Simulation summary

formula  symmetry  system  functional  remark  ⁹¹Zr isotropic hyperfine coupling constant [MHz]
ordered Hf0.5Zr0.5O2  Pc  Sr-vacancy pair (Sr_Hf–V_O), polar orthorhombic phase, Hf and Zr in alternate (001) planes, charge +1, spin 1/2, on the O site with 2 Hf and 1 Zr at a mean 2.11 Å, about C1 symmetry, nucleus: Zr with 7 O at 2.07 to 2.26 Å, 2.07 Å from the atom with the most spin  PBEsol on HSE06 geometries  this charge is never the stable one; the isotropic part is numerically unsure by about 3 MHz; the isotropic part lacks core polarization  6.09
monoclinic ZrO2  -  C-Hf pair (C_O–Hf_Zr), charge +3, spin 1/2, on the O site with 3 Zr at a mean 2.09 Å, about C1 symmetry, nucleus: Zr with 6 O at 2.06 to 2.21 Å and 1 C at 2.33 Å, 2.33 Å from the atom with the most spin  r2SCAN on HSE06 geometries  the isotropic part is numerically unsure by about 3 MHz; the isotropic part lacks core polarization; in a test radical the isotropic part was over 25% off the all-electron value  -4.48